r²SCAN+rVV10 predicts that Na3Ac2BiS6 (space group C2/m) has a computed minimum vertical band gap in the presence of SOC of 2.60 eV.

r2SCAN predicts that NbPt6In (space group P4/mmm) has a resistivity–mean free path product along the worst axis of 72.7 ×10⁻¹⁶ Ω m².

r2SCAN gives SrPd$_{4}$Sn$_{2}$ (space group #140) a mean Sr Bader volume of 19.4 Å^3, a mean Pd Bader volume of 19.8 Å^3 and a mean Sn Bader volume of 21.5 Å^3.

r2SCAN gives Ba3B6O11F2 (space group P21) a r2SCAN-calculated gap in the absence of spin-orbit effects of 5.94 eV.

r²SCAN+rVV10 gives RhF$_{4}$ (space group #14) a B/G of 1.76, a longitudinal elastic wave velocity (v$_{l}$) of 3.69 km/s, a shear wave velocity of 2.10 km/s, a mean sound velocity v$_{m}$ of 2.34 km/s, a characteristic Debye temperature Θ of 304 K and a minimal lattice thermal conductivity (k$_{min}$) of 0.84 W/m-K.

r2SCAN gives Ta$_{3}$VRu (space group #12) a mean Ta Bader volume of 16.5 Å^3, a mean V Bader volume of 11.9 Å^3 and a mean Ru Bader volume of 19.1 Å^3.

r2SCAN gives TiNi$_{4}$P$_{2}$ (space group #136) a C11 of 290 GPa, a C12 of 148 GPa, a C13 of 174 GPa, a C33 of 306 GPa, a C44 of 95.4 GPa and a C66 of 78.1 GPa.

r2SCAN gives Sr2RhAu3Sn4 (space group P-4m2) an E$_{form}$ of -0.58 eV/atom.

r²SCAN+rVV10 predicts that LiI (space group Fm-3m) has a rate of change of the band gap with pressure of 4.1 meV/GPa, a computed ∂E$_{g}$/∂(ln V) of -0.09 eV, a computed volume deformation potential of the minimum direct band gap of -4.71 eV and an incompressibility K of 22.7 GPa. When it is measured, the bulk modulus is 19.2 GPa.

r²SCAN+rVV10 predicts that Fr$_{2}$Se$_{2}$ (space group #71) has an atomic volume of 49.3 Å3/atom.

r2SCAN predicts that MgAgSn$_{2}$ (space group #123) has a shear modulus of elasticity of 11.0 GPa, a tensile modulus of 31.1 GPa, a Poisson's ratio σ of 0.41, a density of 6.83 g/cm³, an incompressibility K of 59.8 GPa and a universal anisotropy factor A$_{U}$ of 1.6.

GW (G0W0@r²SCAN) predicts that Sr6YSc(BO3)6 (space group R-3) has a computed direct band gap of 8.10 eV, a VBM quasiparticle weight Z of 0.79, a Z factor at the conduction band edge of 0.81, a computed band gap including spin-orbit coupling of 8.05 eV and a computed minimum vertical band gap in the presence of SOC of 8.10 eV.